Computed values

Within GGA-PBEsol, a (1 0 0)-oriented MnPt₅ surface [Cmmm] (film 7.7 angstroms in thickness) is found to have a work function of 5.35 eV.
Within HSE, a (1 1 0)-oriented Pt₃AuZn₂ surface [P4/mmm] (film 6.0 angstroms in thickness) is found to have a work function of 5.09 eV.
The (100) surface of YbRu2Si2 [I4/mmm] (6.2 Å film) was studied in GGA-PBEsol, where its work function equals 4.39 eV.
Within r2SCAN+SOC, a (0 0 1)-oriented BaPt₄B₄ surface [I4/m] (film 7.0 angstroms in thickness) (remark: doubtful: the cells may differ in a second way, such as a distortion that only some of them made, so their differences needn't come from the stated change) is found to have a work function of 3.82 eV.
Within HSE12, a film with its surfaces parallel to the (100) planes of LaIrSn₃ (roughly 10 angstroms thick, using the ordered phase's crystallographic axes, outermost tin atoms replaced by germanium) is found to have a work function of 4.00 eV.
a (101̄0)-oriented Ti₂Ru₃Ga surface [P3̄m1] (film 11.1 angstroms in thickness) was studied in MS-B86bl, where its work function equals 3.97 eV.
Within r2SCAN+rVV10, a sheet of WSnS4 [Pmmn] (1 layer) is found to have a work function of 6.06 eV.
Within GGA-PBEsol, a (1 0 0)-oriented BaNiGa₃ surface [I4mm] (film 4.4 angstroms in thickness) is found to have a work function of 3.15 eV.
Within r²SCAN, a (1 0 0)-oriented TiRhPtAu surface [I4̄m2] (film 11.9 angstroms in thickness) is found to have a work function of 4.57 eV.
a (1 0 0)-oriented SrPdZnGa₂ surface [I4̄m2] (film 8.7 angstroms in thickness) was studied in HSE, where its work function equals 3.59 eV.
Within TASK, the (100) surface of MgGa5 [C2/m] (9.1 Å film) is found to have a work function of 3.95 eV.
Within HISS, a film with its surfaces parallel to the (101̄0) planes of Nb₄V₂C₃ (~9 Å thick ({11-20} of the parent hexagonal lattice)) is found to have a work function of 3.26 eV.
Within r2SCAN-L, a (1 0 1)-oriented BaLa₂O₂ surface [I4/mmm] (film 12.2 angstroms in thickness) is found to have a work function of 2.26 eV.
Within GGA-PBEsol, a (1 0 0)-oriented LaNi₂BiAs surface [P4/nmm] (film 8.8 angstroms in thickness) (remark: doubtful: the cells may differ in a second way, such as a distortion that only some of them made, so their differences needn't come from the stated change) is found to have a work function of 3.98 eV.
a (112̄0)-oriented Y₂SiSe surface [R3̄m] (film 10.1 angstroms in thickness) was studied in DFT-LDA, where its work function equals 3.52 eV.
Within r²SCAN, a (1 1 0)-oriented SrRh₂As₂ surface [P2₁/c] (film 7.8 angstroms in thickness) is found to have a work function of 4.18 eV.